Computed values

Compound  Symmetry  System  Functional  Remark  Result
adatom of F on free-standing puckered monolayer GeS  -  -  rev-vdW-DF2  one charge is never the lowest in HSE06 (negative U); such values missed their lab check  donor level (0/+) above E_v 0.61 eV; donor level (0/+) below E_c 1.04 eV; vacuum-referenced (+1/0) charge transition level -4.54 eV; acceptor level (−/0) above E_v 0.53 eV; acceptor level (−/0) below E_c 1.13 eV; vacuum-referenced (0/-1) charge transition level -4.63 eV
c-BN  -  Mn_B defect, in its lowest form at each charge  HSE06  the spin is unsure; not checked against measurements  P_min (q = +1, E_F at VBM), lowest principal value of the elastic dipole tensor P_ij (P > 0 for expansion) 19.9 eV; P_2 (principal elastic dipole components ordered P_1 ≤ P_2 ≤ P_3, positive = expansive), q = +1, E_F = E_VBM 19.9 eV; elastic dipole tensor, max. principal value (q = +1, E_F at VBM, > 0 for expansion) 23.1 eV
CTa  Fm-3m  Zn_Ta defect  r2SCAN  not checked against measurements  E_sol(Zn), μ_Zn = E_bulk(Zn), μ_Ta = E_bulk(Ta) 3.43 eV
amorphous SiO2 surface with an OH density of 4.1 nm⁻²  -  reaction O-H* + Ru(PhEt)(Et-chd) → O-Ru(PhEt)(Et-chd·H)* (Ru(PhEt)(Et-chd) = (1-ethyl-1,4-cyclohexadiene)(ethylbenzene)ruthenium) at a full inhibitor layer of trimethoxy(propyl)silane (bound by Si(nPr)(OMe)3 + H* → SiC5H13O2* + CH4O; 2.8 per nm²), 1.45 nm² cell  HSE06-D3(BJ)//r²SCAN+rVV10  not checked against measurements; a structure isn't fully relaxed; from a constrained structure, not a true saddle; one patch of a glass that a learned potential made; the slab has a lower form  transition-state energy referenced to the reactants at infinite separation 5.66 eV; increase in TS energy caused by the inhibitor, relative to the uninhibited surface, each at its best site 6.47 eV
β-Si3N4(0001) with surface group densities of 6.0 nm⁻² for NH2 and 6.0 nm⁻² for NH  -  etch step (*N)2SiF2 + MeOH(g) → (*N)SiF2(OCH3) + *NH (MeOH breaking the Si-N back bond; once the site has reacted with 1 HF; the site also has a dative bond to *NH2), 1.50 nm² cell  r²SCAN+rVV10  other bonds change too  r(Si–O) (newly formed bond, product) 1.63 Å; r(N–H) (newly formed bond, product) 1.02 Å
B2OsY  Pnma  r2SCAN structure, axes b < a < c  PBEsol + Boltzmann transport with a constant mean free path  not checked against measurements  transverse ordinary magnetoresistance Δρ/ρ_0 (three-axis mean, B × mean free path = 100 T·nm) 2.3 %; transverse ordinary magnetoresistance Δρ/ρ_0 (three-axis mean, B × mean free path = 1000 T·nm) 67 %; three-axis-averaged longitudinal orbital magnetoresistance at Bλ = 100 T·nm 1.2 %; three-axis-averaged longitudinal orbital magnetoresistance at Bλ = 1000 T·nm 20 %
monoclinic ZrO2(-111), hydroxylated (4.5 bridging OH per nm²)  -  reaction O-H* + Ru(EtCp)2 → O-Ru(EtCp)* + EtCpH (Ru(EtCp)2 = bis(ethylcyclopentadienyl)ruthenium) at a full inhibitor layer of butylphosphonic acid (bound by BuPO3H2 + OH* → PC4H10O3* + H2O; 4.5 per nm²), 1.33 nm² cell, gas at 10 Pa  transition-state theory on r²SCAN+rVV10  not checked against measurements; from a constrained structure, not a true saddle; the final products' energy is unknown; the reference layer relaxed to a lower form; with estimated vibrations  log10 of the site-normalized net reaction rate in s⁻¹ at 150 °C, with competing channels neglected -111.2; log10 of the site-normalized net reaction rate in s⁻¹ at 250 °C, with competing channels neglected -90.3; log10 of the site-normalized net reaction rate in s⁻¹ at 350 °C, with competing channels neglected -76.1
AlN  -  Si_N defect, in its lowest form at each charge  r2SCAN  not checked against measurements  acceptor level (−/0) above E_v 2.43 eV; pressure derivative of the (0/-1) level position above the valence-band maximum 10 meV/GPa; pressure coefficient of E_C − ε(0/-1) 32 meV/GPa